Computed values

Nd2Co3Al9 [Cmcm] / r2SCAN meta-GGA / intensity reflection coefficient at 450 nm 53 % / intensity reflection coefficient at 550 nm 52 % / intensity reflection coefficient at 633 nm 51 % / intensity reflection coefficient at 650 nm 52 %
BCl12Gd6 [R-3] / r²SCAN+rVV10 / magnitude of C_Q(B) 0.023 MHz / highest NQR transition frequency for B 0.011 MHz
BaAu2As2 [C2/m] / r2SCAN meta-GGA / ρλ product along the least favorable axis 104 ×10⁻¹⁶ Ω m²
AsSSc4Te2 [P2/m] / r2SCAN meta-GGA / magnitude of C_Q(S) 1.32 MHz / highest NQR transition frequency for S 0.722 MHz
GaIrV2 [Immm] / r2SCAN meta-GGA / real permittivity ε′ at 633 nm 5.7 / absorptive part ε_2 of the complex permittivity for 633 nm light 27
Ti2Nb4C3S3 [C2/c] / r2SCAN meta-GGA / average volume per atom 13.4 Å³ per atom
Nd(S2O7)(HSO4) [P21/c] / r2SCAN meta-GGA / m_e* (DOS) 4.4 m_e / CB effective density of states at 300 K 2.3e+20 cm^-3 / energy difference between the first and second conduction bands 0.00 eV / m_h 11 m_e / DOS effective mass m*_DOS (holes) 11 m_e / N_v at 300 K 9e+20 cm^-3
AuO8RhS2 [C2/m] / r2SCAN meta-GGA / mean Au Bader volume 27.7 Å³ / mean Rh Bader volume 11.8 Å³ / mean S Bader volume 3.6 Å³ / mean O Bader volume 14.1 Å³
Cu2Ti [I4/mmm] / r2SCAN meta-GGA / average imaginary part of the interband relative permittivity (800–2500 nm) 30
CaIrSc [P4/nmm] / r2SCAN meta-GGA / real permittivity ε′ at 633 nm -6.2 / absorptive part ε_2 of the complex permittivity for 633 nm light 10
C13H10Ag3As2NO5 [P-1] / r²SCAN+rVV10 shifted to the HSE06 gap / refractive index in the long-wavelength limit 1.86 / high-frequency dielectric constant ε_∞ 3.44 / index of refraction at 589 nm 1.90 / Δn (long-wavelength limit) 0.115 / birefringence Δn at 589 nm 0.125 / Abbe number 25
CrP2V [P-3m1] / r2SCAN meta-GGA / mean V Bader volume 9.6 Å³ / mean Cr Bader volume 9.7 Å³ / mean P Bader volume 18.6 Å³